clean Si(001)-(2×1) surface, εxx = εyy = −1.5%, reaction Te (adatom) + Si (top layer) → Te (top layer) + Si (adatom) (incorporation of an adatom), 2.29 nm² cell; r2SCAN+rVV10; mean adatom–host bond distance for tellurium: 2.52 Å; bond length averaged over the top-layer Te atom's bonds to the host lattice: 2.63 Å